DFT results

| Crystal | Space group | Theory | Result |
|---|---|---|---|
| Rb32AcTi7O31F | P1 | r²SCANh | formation energy -2.20 eV per atom |
| lead magnesium oxide (PbMg<sub>39</sub>O<sub>40</sub>) | No. 12 | DFT (r2SCAN) | volume 9.5 Å³ per atom |